{"formula": "sperrylite (platinum diarsenide)", "xc": "GGA-PBEsol", "G_Hill [GPa]": 91.45, "Young's modulus E in the Hill approximation [GPa]": 229.5, "elastic stiffness c11 [GPa]": 325.0, "elastic stiffness c12 [GPa]": 71.58, "elastic stiffness c44 [GPa]": 73.35, "νH": 0.255}
{"formula": "Nb2Rh", "sg": "I4/mcm", "xc": "HSE06 hybrid DFT", "mean density of states in a window of roughly ±0.2 eV centred on EF [states/eV per atom]": 0.621}
{"formula": "GaB4As5", "sg": "Cm", "xc": "HSE06 hybrid DFT", "theoretical band gap [eV]": 1.15}
{"formula": "Li3TaO4", "sg": "C2/m", "case": "+1% biaxial strain in the (001) plane", "xc": "GGA-PBEsol", "ΔE vs. the undeformed cell [meV atom⁻¹]": 1.220, "⟨σ∥⟩ (tension positive) [GPa]": 2.060}
{"formula": "CaTl2Br4", "sg": "C2/m", "xc": "r2SCAN+rVV10", "remark": "doubtful: it relaxed to a cell whose proportions differ from the given one's by over 8%", "orientationally averaged effective hole mass (harmonic average) [m_0]": 1.108}
{"formula": "BaAs", "sg": "P-6m2", "xc": "SG4", "volume [Å^3/atom]": 34.7}
{"formula": "VRh2Ga", "sg": "P4/mmm", "xc": "optB88-vdW", "remark": "doubtful: it includes the strain energy of another functional's geometry", "formation energy from the elements [eV per atom]": -0.48}
{"formula": "Ag2HgGeSSe3", "sg": "Cm", "case": "+0.5% isotropic strain within the (001) plane", "xc": "HSE06 hybrid DFT", "theoretical Eg^dir [eV]": 0.744}
{"formula": "Ta5W", "sg": "P-3m1", "xc": "HSE06 hybrid DFT", "formation energy from the elements [eV per atom]": -0.04}
{"formula": "MgSc2HfO6", "sg": "R3", "xc": "r2SCAN+rVV10", "formation energy from the elements [eV per atom]": -3.68}
{"formula": "RbKAu2Se2", "sg": "Amm2", "xc": "HSE06 hybrid DFT", "theoretical band gap [eV]": 2.69}
{"formula": "Ga2AlBSb4", "sg": "P-42m", "xc": "GGA-PBEsol", "bulk modulus [GPa]": 61}